Simulation summary

trigonal Ga6N5P (P31m, no. 157) by r2SCAN => lowest optical phonon at the zone centre (negative if imaginary) 126.6 cm⁻¹, mean lattice thermal conductivity at 300 K 80.10 W/(m K), lattice thermal conductivity across the c axis at 300 K 76.36 W/(m K), lattice thermal conductivity along the c axis at 300 K 87.59 W/(m K), mean lattice thermal conductivity at 300 K with a single isotope of each element 86.78 W/(m K)
hexagonal magnesium cyanamide (MgCN2) (P63/mmc, no. 194), strained +0.75% in shear between [1-100] and [11-20] by PBEsol => lowest optical phonon at the zone centre (negative if imaginary) 30.23 cm⁻¹, mean lattice thermal conductivity at 300 K 18.99 W/(m K), lattice thermal conductivity across the c axis at 300 K 19.64 W/(m K), mean lattice thermal conductivity at 300 K with a single isotope of each element 19.47 W/(m K)
orthorhombic Al3Co3Ta2 (C222, no. 21) by LAK (remark: doubtful: it includes the strain energy of another functional's geometry) => energy of formation -0.07 eV per atom
trigonal ordered Mg0.25Zn0.75S (P3m1, no. 156) by LDA => volume 19.6 Å³ per atom
tetragonal NZr2 (P42/mnm, no. 136) by r2SCAN => density of states within about 0.2 eV of the Fermi level 0.430 states/eV per atom, shear modulus (Hill average) 80.60 GPa, Young's modulus (Hill average) 211.1 GPa, elastic constant C11 235.3 GPa, elastic constant C12 201.4 GPa, elastic constant C13 101.7 GPa
monoclinic CdSSe2Zn2 (Cm, no. 8), uniaxial strain ε = +2% along [100] by r2SCAN => lattice constant a 13.71 Å, lattice constant b 4.011 Å, lattice constant c 5.709 Å, density 5.071 g/cm³, mean distance to the nearest neighbour 2.425 Å, shortest distance from Cd to its first shell of neighbours 2.557 Å
monoclinic Pb2SSe2Sn2Te (Cm, no. 8), (001) plane strained biaxially by +3% by PBEsol => energy relative to the unstrained cell 12.66 meV/atom, mean in-plane stress, positive in tension 2.209 GPa
tetragonal GeO4Ti (I-4m2, no. 119), (110) plane strained biaxially by -2.4% by SG4 (remark: without LO-TO splitting) => top optical phonon 757 cm⁻¹
cubic Au4LaPd (F-43m, no. 216) by LDA => density of states within about 0.2 eV of the Fermi level 0.511 states/eV per atom
Hg3ZnTe4 (Amm2) by BEEF-vdW => calculated band gap 0.00 eV
trigonal ordered ZnS0.5Te0.5 (P3m1, no. 156), uniaxial strain ∥ [0001]: +3%, transverse dimensions constant by sX-LDA => calculated smallest direct gap 0.776 eV
orthorhombic Ag2GaInO4 (Pnnm, no. 58) by PET-MAD-S 1.6+D3(BJ) (machine-learned potential) => bulk modulus 136 GPa
monoclinic AgAuRb2Se2 (C2/m, no. 12) by PBE0 => calculated smallest direct gap 3.182 eV
MgHgTe2 (I-42d), at 2 GPa by r2SCAN => lowest optical phonon at the zone centre (negative if imaginary) 20.46 cm⁻¹, mean electronic relative permittivity 7.566, long-wavelength refractive index (mean over directions) 2.751
hexagonal molybdenum mononitride (MoN) (P-62m, no. 189) by HSE06 => density of states within about 0.2 eV of the Fermi level 0.607 states/eV per atom
B2 ReTi by PBEsol => energy of formation -0.39 eV per atom
orthorhombic Ca2Ni2Ru (Immm, no. 71) by TM => density of states within about 0.2 eV of the Fermi level 0.891 states/eV per atom
K3TaSeTe3 (R3m), +0.8% uniaxial strain along [1-100] by HSE06 => calculated band gap 2.04 eV
Ag3PS4 (Pmn21), -0.5% biaxial strain in the (100) plane by r2SCAN => longest distance from S to its first shell of neighbours 2.070 Å, strain normal to the (100) plane 0.541 %
trigonal AlAs2Y (P3m1, no. 156) by rSCAN => hole mass (harmonic mean over directions) 1.250 m_e
tetragonal Lu6O2Pb3 (I4/mmm, no. 139), at the lattice parameters of La6Pb3O2 by r2SCAN (remark: doubtful: a control may not isolate what it is meant to, or may not be quite as described) => density of states within about 0.4 eV of the Fermi level 0.522 states/eV per atom
Cu2CdGeSe2S2 (P1) by LAK (remark: doubtful: it includes the strain energy of another functional's geometry) => energy of formation -0.51 eV per atom
tetragonal BaNiP2V (I-4m2, no. 119), (110) plane strained biaxially by -0.8% by PBEsol => lattice constant a 3.853 Å, lattice constant c 12.41 Å, density 5.568 g/cm³, mean distance to the nearest neighbour 2.489 Å, shortest distance from V to its first shell of neighbours 2.290 Å, longest distance from V to its first shell of neighbours 2.290 Å
rhombohedral Ge5S2Se2Te (R3m, no. 160) by TM (remark: doubtful: it includes the strain energy of another functional's geometry) => energy of formation -0.17 eV per atom